DFT results

Task: estimate the HSE06 result for CrMo3 [Fm-3m] (5 GPa).
Answer: Poisson's ratio (Hill) 0.291, polycrystalline longitudinal elastic wave velocity vl 7.062 km/s, polycrystalline shear wave velocity 3.836 km/s and θD^el 526.4 K

Q: What does r2SCAN give for Sc3FeIn [Pm-3m]?
A: The Poisson's ratio (Hill) is 0.333, the polycrystalline longitudinal elastic wave velocity vl is 4.771 km/s, the polycrystalline shear wave velocity is 2.386 km/s and the θD^el is 283.8 K.